| formula | space group | method | result |
|---|---|---|---|
| BaNi2Zn3Al6 | P6/mmm | DFT-PBEsol | density 4.90 g/cm³; states at Fermi level 0.27 per eV per atom |
| CaOs2P2 | I4/mmm | DFT-r2SCAN | volume 16.2 Å³ per atom |
| lithium tetrachloroiodate | P4/n | r2SCAN+D4 | density 2.89 g/cm³; energy above competing phases 17 meV/atom |
| tetragonal RbCrF3 perovskite | I4/mcm | r2SCAN+rVV10 | energy of formation -2.92 eV per atom |
| B4P4N4Se3 | P3 | r2SCAN with independent particles and HSE06's gap, at 589 nm | birefringence at 589 nm, if that lies below the direct gap 0.037; refractive index at 589 nm, if that lies below the direct gap 1.95 |
| Ti2NbGa | Cmcm | anisotropic Eliashberg theory in PBEsol | superconducting temperature by anisotropic Eliashberg theory 1.1 K |
| NiSi3P4 | I-42m | DFT-HSE06 | calculated band gap 0.91 eV |
| ZnZrN2 | P-3m1 | r2SCAN+D4 | volume 12.3 Å³ per atom |
| LuSeF | P4/nmm | DFT-HSE06 | calculated least direct gap 1.96 eV |
| LaNb6S8 | P-3 | r2SCAN+rVV10, from the Fermi surface | mean plasma frequency 2.63 eV |
| Ba2HfTiN4 | P4mm | a calculation of effective masses (r2SCAN on HSE06's structure, without spin-orbit coupling) | hole mass in the heaviest direction 10.99 mₑ; holes' distance to the next band at their edge 0.00 eV; electrons' least distance to the next band, among the states near their edge 0.48 eV; holes' least distance to the next band, among the states near their edge 0.00 eV |
| AgSbF4 | C2221 | DFT-r2SCAN | electronic permittivity by r2SCAN 2.99 |